{"compound": "V2HgO6", "space_group": "Pbcn", "method": "r²SCAN+rVV10", "shear modulus [GPa]": 41, "Young's modulus [GPa]": 111}
{"compound": "PdIrB", "space_group": "Fdd2", "method": "r2SCAN", "shear modulus [GPa]": 76, "Young's modulus [GPa]": 208}
{"compound": "Hf4SiC2", "space_group": "Cmcm", "method": "r²SCAN+rVV10", "shear modulus [GPa]": 118, "Young's modulus [GPa]": 293}
{"compound": "GdHCl2", "space_group": "P21/m", "method": "r²SCAN+rVV10", "shear modulus [GPa]": 15, "Young's modulus [GPa]": 37}